First-principles data

LAK ΔSCF on r²SCAN geometries predicts that an In atom (with a share of the trapped electrons; neighbours O at 2.10, 2.19, 2.22 and 2.27 Å; nearest metal Ga at 2.71 Å; 1.64 Å from the defect) at an O vacancy holding one H (charge -1; as H on metal; the missing O was bonded to 1 In and 2 Ga; nearest metals Ga at 1.6 Å, In at 1.6 Å, Ga at 2.2 Å, In at 3.1 Å and Ga at 3.6 Å) in amorphous InGaZnO4 (cooled at 3 K/ps) (remark: not checked against measurements; a learned potential made the glass; metals trap two of the electrons, and in HSE06 such forms are almost never as stable as charge +1; without the cell's charged background, about 0.2 eV higher per unit of positive charge) has an In 3d XPS binding energy shift vs. the mean over In atoms in the defect-free film of -0.59 eV.